Simulation summary

Q: What does DFT-LDA give for monoclinic Pt5NiGe2Si2 (Cm, No. 8) (-1% biaxial strain in the (001) plane)?
A: The Fermi-level density of states is 0.367 states/eV per atom, the ΔE vs. the undeformed cell is 2.760 meV/atom and the ⟨σ_∥⟩ (tension positive) is -2.751 GPa.

Task: estimate the DFT (PBE) result for PtPdIr2Si4 (Pm) (on the lattice of PtPdNi2Si4).
Answer: Fermi-level density of states 0.146 states/eV per atom